rutile SnO₂ with 0.8 substitutions per nm² (2 F for one O) on its originally clean (110) facet, 1.29 nm² slab cell by rev-vdW-DF2//r²SCAN+rVV10 (remark: sensitive to the slab's thickness) → shift of the vacuum level from the unmodified surface (against the potential deep in the slab) 0.30 eV
cubic yttria, Si–Zr defect pair (SiY–ZrY), charge -2, Y position with CN 6 and d(Y–O) = 2.25–2.33 Å, plus Y position with CN 6 and d(Y–O) = 2.28 Å by r2SCAN meta-GGA → Bader charge of O (one atom 2.0 Å from the defect's centre) -1.35 e, Bader charge of O (one atom 2.1 Å from the defect's centre) -1.40 e, Bader charge of O (one atom 2.3 Å from the defect's centre) -1.58 e, Bader charge of Y (one atom 2.9 Å from the defect's centre) 2.20 e, Bader charge of O (one atom 3.1 Å from the defect's centre) -1.59 e, Bader charge of O (mean over 2 atoms 3.2 Å from the defect's centre) -1.44 e